crystal, space group, functional, remark, result
GaInSe3, #9, DFT-PBEsol, doubtful, hole mass (harmonic mean over directions) 0.295 m_e
Sr3Ba3S2Se4, #8, DFT-PBEsol, -, hole mass (harmonic mean over directions) 0.496 m_e; shear modulus (Hill average) 26.38 GPa; Young's modulus (Hill average) 66.02 GPa; highest zone-centre vibration of the computed cell 228.0 cm⁻¹; energy of mixing from Ba3SSe2 and Sr3SSe2 in the P-3m1 structure 19.00 meV/atom; Poisson's ratio (Hill average) 0.251
Zn2Mg4S4TeSe, #8, DFT-PBEsol, -, hole mass (harmonic mean over directions) 0.595 m_e; shear modulus (Hill average) 19.42 GPa; Young's modulus (Hill average) 52.32 GPa; highest zone-centre vibration of the computed cell 349.3 cm⁻¹; energy of mixing from Mg2ZnS2Se and Mg2ZnS2Te in the Cmc21 structure 4.120 meV/atom; Poisson's ratio (Hill average) 0.347
ordered Mg1.5Zn0.5TiO4, #166, DFT-PBEsol, -, hole mass (harmonic mean over directions) 1.493 m_e; shear modulus (Hill average) 75.77 GPa; Young's modulus (Hill average) 197.1 GPa; elastic constant C11 273.7 GPa; elastic constant C12 113.7 GPa
Rb3AlH6, Fm-3m, DFT-PBEsol, doubtful, hole mass (harmonic mean over directions) 1.708 m_e
TaCuAg2Te4, #111, DFT-r2SCAN, -, hole mass (harmonic mean over directions) 0.611 m_e
Y2Mg3O6, #160, DFT-PBEsol, doubtful, hole mass (harmonic mean over directions) 2.155 m_e
SnCdNaKS4, #82, DFT-r2SCAN, -, hole mass (harmonic mean over directions) 0.950 m_e